Calculated properties

With OFR2, we obtain for LuNaTe2 (R-3m) a harmonic mean of the directional hole effective masses of 0.319 m_0.
With r2SCAN+D3(BJ)-ATM, we obtain for Au2Al2Se3Te (C2) (remark: doubtful) a harmonic mean of the directional hole effective masses of 0.569 m_0.